First-principles data

## MgNi₂Si₂(100) in I4/mmm, slab thickness = 11.4 Å
r2SCAN+rVV10 results
density of states within about 0.2 eV of the Fermi level: 0.434 states/eV per atom

## B₂O₆RaSn in R-3
DFT (PBEsol) results
computed widest gap near the Fermi level: 3.635 eV
computed gap between filled and empty levels: 3.635 eV

## AuAl in P4/nmm, (001) surface, 15.8 Å film
TASK results
density of states within about 0.2 eV of the Fermi level: 0.210 states/eV per atom

## F₆OsRb₂ in Fm-3m, neutral fluorine vacancy (V_F), 36-atom supercell, referenced to the pure elements
DFT (r2SCAN) results
remark: doubtful: the cells may differ in a second way, such as a distortion that only some of them made, so their differences needn't come from the stated change
defect formation energy: 4.16 eV